DFT results

[r²SCAN+rVV10] HfSe3 in P21/m (remark: without LO-TO splitting): top zone-centre optical mode = 292 1/cm [experiment: highest zone-centre phonon 295 cm⁻¹ (298 K, Ag mode, Raman)]
[r²SCAN+U] Cu4Fe2O15Sr4Y2 in Fmmm (remark: has imaginary modes; without LO-TO splitting): top zone-centre optical mode = 754 1/cm
[r²SCAN+U] La3FeO6 in Cmc21 (remark: without LO-TO splitting): top zone-centre optical mode = 638 1/cm
[r²SCAN+U+rVV10] As2O9V3 in P4bm (remark: without LO-TO splitting): top zone-centre optical mode = 931 1/cm
[r²SCAN+rVV10] AuBiNa2 in Cmcm (remark: without LO-TO splitting): top zone-centre optical mode = 194 1/cm
[DFT-r2SCAN] Al2O9Y4 in P21/c (remark: without LO-TO splitting): top zone-centre optical mode = 901 1/cm
[r²SCAN+rVV10] BeHg3Te4 in P-43m (remark: without LO-TO splitting): top zone-centre optical mode = 398 1/cm
[DFT-r2SCAN] Al2BeS4 in I-42m (remark: without LO-TO splitting): top zone-centre optical mode = 530 1/cm